r²SCAN+rVV10 predicts that the etch step *TiF2 + HF(g) → *TiF2-F + H (on 1 F) (HF splitting its H-F bond; once the site has reacted with 2 HF) on bare anatase TiO2(001) (1.28 nm² cell) (remark: the saddle may be that of another motion; the surface is metastable, as it has a lower form) has a Ti-F distance at the transition state (a bond that the reaction forms) of 3.84 Å, a F-H distance at the transition state (a bond that the reaction breaks) of 1.00 Å and a lower bound on the transition state's imaginary frequency of 176 cm-1.